{"compound": "rhombohedral hafnium tin sulfide HfSnS2", "space_group": "R-3m, #166", "method": "r²SCAN", "shear elastic modulus [GPa]": 21.0, "Young modulus [GPa]": 55.9, "lateral contraction ratio ν": 0.33, "density [g/cm³]": 6.32, "bulk modulus −V(∂P/∂V) [GPa]": 54.9, "elastic anisotropy index Aᵁ": 6.6}